We ran PBEsol on rhombohedral Sr2PtNiO6 [#148] and found that its shear modulus (VRH average) is 51.23 GPa, its E_Hill is 139.3 GPa, its C11 is 253.4 GPa, its C12 is 159.0 GPa, its C13 is 109.1 GPa and its C33 is 239.6 GPa. When substitutional oxygen on the nitrogen site (O_N) (6-fold site) in orthorhombic Ca3NbN3 [#63] (1 out of 12) is calculated with HSE06, the computed E_LUMO − E_HOMO is 0.000 eV. We ran PBEsol on a (110)-oriented tetragonal BaLa3 surface [#123] (5.2 Å slab) and found that its workfunction is 2.7 eV. We ran PBEsol+U+SOC on a (001)-oriented tetragonal Ba2VO4 surface [#139] (19.9 Å slab) (remark: doubtful: it includes the strain energy of another functional's geometry) and found that its specific surface energy is 0.4 J/m^2.